Computed values

corundum-type In2O3 (space group R-3c), (0001) surface, 12.1 Å film by PBEsol -> ionization potential 6.4 eV [experimental value: In2O3 (Ia-3): ionisation energy 8.15 eV]
monoclinic Y2La4O9(0 0 1) slab (space group C2/m), film thickness 8.8 Å by WC -> ionization potential 4.8 eV
W6PS5Se6, sheet, middle pair by PBE (remark: doubtful) -> ionization potential 5.0 eV
Al2GaAs3 (space group Imm2), (010) surface, 12.2 Å film by SCAN -> ionization potential 5.4 eV